Simulation summary

With rev-vdW-DF2, we obtain for the reaction AlH(CH3CH(CH3)O)* → Al(CH3CH(CH3)O)* + H* on Al-terminated Al3Ti(110) a Al-H distance in the transition state (breaking bond) of 2.57 Å, a magnitude of the transition state's imaginary frequency (rigid slab) of 341 cm-1, a net Bader charge on the adsorbate in the transition state of -0.86 e and a zero-point correction to the forward barrier of -0.06 eV. Calculations on the reaction AlH2(EtCp)* → AlH(EtCp)* + H* on Al-terminated RuAl(100) with rev-vdW-DF2 yield a Al-H distance in the transition state (breaking bond) of 2.76 Å, a magnitude of the transition state's imaginary frequency (rigid slab) of 48 cm-1, a net Bader charge on the adsorbate in the transition state of -1.42 e and a zero-point correction to the forward barrier of -0.05 eV. With rev-vdW-DF2, we obtain for the reaction Ta(CH3)3Cl* + AlH(CH3)2Cl* → TaH(CH3)3Cl* + Al(CH3)2Cl* on Al-terminated Al3Ta(110) a Al-H distance in the transition state (breaking bond) of 2.25 Å, a Ta-H distance in the transition state (forming bond) of 2.10 Å, a magnitude of the transition state's imaginary frequency (rigid slab) of 82 cm-1, a net Bader charge on the adsorbate in the transition state of -2.14 e and a zero-point correction to the forward barrier of 0.02 eV. Calculations on the reaction AlH2(dmap)* → AlH(dmap)* + H* on Al/Ni-terminated NiAl(110) (dmap: 1-dimethylamino-2-propoxide) with rev-vdW-DF2 yield a Al-H distance in the transition state (breaking bond) of 2.40 Å, a magnitude of the transition state's imaginary frequency (rigid slab) of 120 cm-1, a net Bader charge on the adsorbate in the transition state of -0.01 e and a zero-point correction to the forward barrier of -0.03 eV.